According to LDA, wurtzite GaN with Mg on 4.17% of the cation sites and Ta on 2.08% of the cation sites (stress-free, one quasi-random Ga45Mg2TaN48 cell, uniform polarization reversal through the layered hexagonal structure) (remark: the same calculation in r2SCAN+rVV10 missed its lab check; real films switch at far lower fields) has an intrinsic coercive field from the path's steepest slope (forward) of 37.2 MV/cm and an intrinsic coercive field from the path's steepest slope (backward) of 37.4 MV/cm.

According to GGA-PBEsol, polar orthorhombic (Pca21) ZrO2 with Sr on 6.25% of the cation sites and compensating vacancies on 3.12% of the O sites ((111) film at 0% biaxial strain, one quasi-random Zr30Sr2O62 cell, uniform polarization reversal with oxygen crossing the cation planes, through Pbcm) (remark: the same calculation in r2SCAN+rVV10 missed its lab check; real films switch at far lower fields) has an intrinsic coercive field from the path's steepest slope (forward) of 16.4 MV/cm and an intrinsic coercive field from the path's steepest slope (backward) of 15.3 MV/cm.

According to LDA, Ba-doped polar orthorhombic Hf0.5Zr0.5O2 (Pca2₁) with Ba on 3.12% of cation sites and charge-compensating vacancies on 1.56% of O sites (film orientation (001), biaxial strain +1%, one Zr16Hf15BaO63 SQS, switching path: uniform, via Pbcm, oxygen through the cation planes) (remark: the same calculation in r2SCAN+rVV10 missed its lab check; real films switch at far lower fields) has an intrinsic coercive field from the path's steepest slope (forward) of 16.6 MV/cm and an intrinsic coercive field from the path's steepest slope (backward) of 16.7 MV/cm.

At the LDA level, polar orthorhombic (Pca21) ZrO2 with Pr on 6.25% of the cation sites and compensating vacancies on 1.56% of the O sites (stress-free, one quasi-random Zr30Pr2O63 cell, uniform polarization reversal through the tetragonal structure) (remark: the same calculation in r2SCAN+rVV10 missed its lab check; real films switch at far lower fields) shows an intrinsic coercive field from the path's steepest slope (forward) of 20.7 MV/cm and an intrinsic coercive field from the path's steepest slope (backward) of 8.1 MV/cm.